Calculated properties

KAg5Cl6 [C2/m] by DFT-r2SCAN -> ΔE_f -0.90 eV atom⁻¹
ordered BaSe₀.₅S₀.₅ [No. 59] by r2SCAN+rVV10 -> splitting of the top two valence bands 0.00 eV
AgIr5S8 [F-43m] by DFT-r2SCAN -> net spin moment 0.14 μB/atom
Fe₇Co [No. 71] by DFT-r2SCAN -> net spin moment 2.54 μB/atom
ordered Ba₀.₅Sr₀.₅PbO₃ [No. 26] by DFT-r2SCAN -> ΔE_f -1.92 eV atom⁻¹
Mg6Cu16Si7-type Zr₆Ni₁₆Ge₇ by DFT-r2SCAN -> reflectivity for light of wavelength 450 nm 49 %, reflectivity for light of wavelength 550 nm 54 %, reflectivity for light of wavelength 633 nm 57 %, reflectivity for light of wavelength 650 nm 57 %
V₃TeCl₇ [No. 156] by r2SCAN+U+rVV10 -> net spin moment 0.00 μB/atom
C15H12Br2O [Cc] by r2SCAN+rVV10 -> Br 4p orbital occupancy per atom 5.1, normalized first moment of the occupied Br 4p projected density of states about the VBM -1.37 eV
Nd₃CoAlS₇ [No. 173] by DFT-r2SCAN -> mean atoms-in-molecules (AIM) charge on Nd 1.99 e, mean atoms-in-molecules (AIM) charge on Co 0.95 e, mean atoms-in-molecules (AIM) charge on Al 2.36 e, mean atoms-in-molecules (AIM) charge on S -1.33 e
Sr₇PoBr₁₂ [No. 148] by r2SCAN+rVV10 -> Sr–Br nearest-neighbor distance 3.00 Å, Sr–Po nearest-neighbor distance 3.34 Å
CaScBi [No. 139] by DFT-HSE06 -> largest absolute integrated magnetization in any Sc atomic sphere 0.49 μB
KLuBeF₆ [No. 11] by r2SCAN shifted to the HSE06 gap -> static refractive index n(0) 1.45, clamped-ion dielectric permittivity ε(∞) 2.10, index of refraction at 589 nm 1.45, optical birefringence (λ → ∞) 0.012, optical birefringence at 589 nm 0.012, Abbe number V_d 130
Rb3Sr2PuO6 [C2/m] by r2SCAN+U -> Rb 4p orbital occupancy per atom 5.9, normalized first moment of the occupied Rb 4p projected density of states about the VBM -10.68 eV, Pu 6d orbital occupancy per atom 1.6, normalized first moment of the occupied Pu 6d projected density of states about the VBM -2.59 eV, Pu 5f orbital occupancy per atom 4.6, normalized first moment of the occupied Pu 5f projected density of states about the VBM -1.50 eV
SnP₂O₇ [No. 14] by DFT-r2SCAN -> r2SCAN gap without SOC 5.06 eV
Rb₃Bi₂NpTe₆ [No. 12] by r2SCAN+rVV10 -> maximum integrated spin magnetization within an atomic sphere 3.85 μB
CsGaAl₂Cl₈ [No. 148] by r2SCAN+rVV10 -> splitting of the top two valence bands 0.98 eV
brownmillerite Sr₂MnGaO₅ by r2SCAN+U -> m_e*[010] 0.38 m_e, conduction-band effective mass along c 0.42 m_e
Zn2WMoO6 [P21/c] by r2SCAN+U -> average Bader volume of Zn 9.3 Å³, average Bader volume of W 9.7 Å³, average Bader volume of Mo 12.2 Å³, average Bader volume of O 11.3 Å³
HfZrCu2 [P4/mmm] by DFT-r2SCAN -> Zr quadrupolar coupling magnitude 9.09 MHz, frequency of the uppermost Zr NQR line 2.73 MHz, principal EFG component V_zz at the Cu site -0.78 ×10²¹ V/m², EFG asymmetry parameter η at the Cu site 0.00, Cu quadrupolar coupling magnitude 4.15 MHz, frequency of the uppermost Cu NQR line 2.07 MHz
K₂UO₂I₄ [No. 12] by r2SCAN+rVV10 shifted to the HSE06 gap -> principal refractive index at 589 nm (axis inclined 44° to c) 1.86, principal refractive index at 589 nm (45° from a) 2.10, index of refraction along b at a wavelength of 589 nm 2.17
GdFe₂Si₂ [No. 139] by DFT-r2SCAN -> relative change in magnetic moment per unit volumetric strain, (dM/M)/(dV/V) 0.29, K 125 GPa
TiMo3 [P21/m] by DFT-r2SCAN -> mean atomic volume 15.6 Å^3/atom
Sr₃Pd₂Sn₂ [No. 57] by DFT-r2SCAN -> Pd–Sn nearest-neighbor distance 2.76 Å, Sr–Pd nearest-neighbor distance 3.12 Å, Sr–Sn nearest-neighbor distance 3.28 Å
KHfO(AsO₄) [No. 15] by r2SCAN shifted to the HSE06 gap -> refractive index at 589 nm for light polarized almost perpendicular to the bc plane 1.75, index of refraction along b at a wavelength of 589 nm 1.78, principal refractive index at 589 nm (axis inclined 3° to c) 1.87